Simulation summary

Formula & Space group & Method & Result \\
\hline
ordered Mg0.8Hg0.2Se & R3m & r2SCAN & rigidity modulus 17 GPa; Young's modulus of elasticity 45 GPa \\
RaTi2O5 & Pnma & r2SCANh, of the electrons alone, at long wavelengths & birefringence magnitude 0.020; n 2.034 \\
ordered Mg0.75Hg0.25Te & P-43m & Boltzmann equation in r2SCAN+rVV10 & proportion of κ_L due to wave-like phonon tunnelling at room temperature (Boltzmann equation, r2SCAN) 3.84 %; highest-to-lowest directional ratio of lattice thermal conductivity κ_l at room temperature obtained by solving the BTE with r2SCAN force constants 1.00; lowest directional κ_L at room temperature (r2SCAN, phonon BTE) 2.26 W/(m·K); r2SCAN BTE mode-averaged phonon linewidth normalized by frequency at room temperature 1.91 %; average lattice thermal conductivity at room temperature (r2SCAN+rVV10) 2.26 W/(m·K) \\
ordered YMg0.5Zn1.5 & P-3m1 & phonons alone in r2SCAN, at 300 K & electron λ_mfp (300 K, r2SCAN, any SOC correction applied) 3.4 nm; resistivity due to electron-phonon scattering at room temperature 66.94 μΩ cm \\